- ordered Ge₀.₅Si₀.₅O₂ in No. 20: TPSS (remark: doubtful: it includes the strain energy of another functional's geometry) E_f -2.27 eV per atom
- TiCo2Mn in Fm-3m: r²SCAN (remark: doubtful) electronic DOS in a window of about ±0.2 eV centered on the Fermi energy 0.377 states/eV per atom, avg. Fermi velocity vF 3.619 10⁵ m/s, spin polarization near the Fermi level 70.25 %, maximum local spin moment 3.265 μB
- Bi₂Te₃ in No. 166, 2D sheet, 1L: PBE+D3(BJ) ionization energy 5.37 eV [experimental value: Bi2Te3 (R-3m): ionisation energy 5.3 eV (photoemission threshold)]
- TiZrPb₂O₆ in No. 25, neutral O-site vacancy (next to 2 Zr), 30-atom simulation cell, with respect to the elemental phases: AM05 (remark: doubtful: it includes the strain energy of another functional's geometry) formation enthalpy 5.30 eV
- ZnMnS₂ in No. 8, substitutional Al impurity at the Zn site, 1 in every 8 substituted: LDA (remark: doubtful) net magnetic moment of the simulation cell (spin only) 0.084 μB, maximum local spin moment 3.879 μB
- Rb2PbCl6 in Fm-3m, neutral Rb vacancy, 36-atom cell: HSEsol (remark: doubtful) net magnetic moment of the simulation cell (spin only) 1 μB
- SbNbS4 in P2/m, sheet, 3 layers: r2SCAN+D3(BJ)-ATM+SOC electronic DOS in a window of about ±0.2 eV centered on the Fermi energy 0.168 states/eV per atom
- NiCoMn₂P₂ (1 0 0) surface in No. 31, 3.4-Å-thick slab: PBEsol E_vac − EF 4.66 eV
- Sn₂W in No. 180: PBE (remark: doubtful: it includes the strain energy of another functional's geometry) E_f 0.54 eV per atom
- SnSb₂Te₄ in No. 166, 2D sheet, 1L: LDA conduction band minimum below the vacuum level 4.64 eV
- NiCu in C2/m, (110) surface, 9.5 Å film: PBEsol surface energy γ 2.48 J m-2
- CdLa, thin film exposing the (110) face, approximately 11 Å thick, with Mg on the outermost Cd sites: PBEsol electronic DOS in a window of about ±0.2 eV centered on the Fermi energy 1.118 states/eV per atom
- NbVO₄ in No. 113: SevenNet-l3i5 (machine-learned potential) B0 205 GPa
- GeSi9C2 in P1, neutral Si vacancy (site 9 of 9), 24-atom cell: r²SCAN (remark: doubtful: the result may have an error that comes from the set-up or the analysis) mean outward relaxation of the nearest neighbours around the defect 0.340 angstrom
- WTaSe₄ in No. 8, 2D sheet, 1L: r2SCAN+rVV10 (remark: doubtful: it includes the strain energy of another functional's geometry) E_f -0.67 eV per atom
- AlTlPAs (112̄0) surface in No. 156, 6.2-Å-thick slab: PBE0@PBE conduction band minimum below the vacuum level 4.08 eV
- AlZnMn₂ in No. 123: PBEsol single-crystal elastic constant C12 46.10 GPa, single-crystal elastic constant C13 108.6 GPa, single-crystal elastic constant C33 159.3 GPa, single-crystal elastic constant C44 126.0 GPa, maximum local spin moment 2.528 μB
- HfSTe in No. 156: PBE electronic DOS in a window of about ±0.2 eV centered on the Fermi energy 0.215 states/eV per atom, avg. Fermi velocity vF 3.769 10⁵ m/s
- ordered GaTe₀.₅Se₀.₅, 2D sheet: HSEsol calculated maximum bandgap in the neighbourhood of the Fermi energy 2.002 eV, calculated highest occupied to lowest unoccupied eigenvalue gap 2.002 eV
- MoW₂Ta₂ (0 1 0) surface in No. 8, 6.7-Å-thick slab: LDA+SOC calculated energy gap 0.00 eV
- AlBN₂ (112̄0) surface in No. 156, 8.6-Å-thick slab: r²SCAN (remark: doubtful: it includes the strain energy of another functional's geometry) surface energy γ 1.10 J m-2
- TiGeO₄ in No. 186: optB88-vdW (remark: doubtful: it includes the strain energy of another functional's geometry) energy relative to the composition-weighted average of TiO₂ and GeO₂ in their P63/mmc forms -59.01 meV/atom
- ordered Hf₀.₅Zr₀.₅Fe₂ in No. 187, neutral Fe-site vacancy (site 3 of 3), 36-site supercell: PBEsol mean outward relaxation of the nearest neighbours around the defect -0.022 angstrom, largest displacement of a host atom 0.049 angstrom
- GeS, substitutional Sb impurity at the Ge site in a sheet, with 12.5% antimony: PBEsol (remark: doubtful) net magnetic moment of the simulation cell (spin only) 0.333 μB, maximum local spin moment 0.041 μB